Computed values

* amorphous HfO2 film surface with an areal OH density of 6.7/nm², bis(ethylbenzene)molybdenum adsorbed, supercell area of 1.19 nm²: r2SCAN+rVV10 (remark: crowded by its periodic images; one patch of a glass that a learned potential made) shift in the slab cell's dipole moment caused by adsorption (positive end towards vacuum counted as positive) 0.11 e Å, ZPE correction to the adsorption energy 0.03 eV, entropy change on adsorption (harmonic approximation, 250 °C, 1 bar) -190 J/(mol K)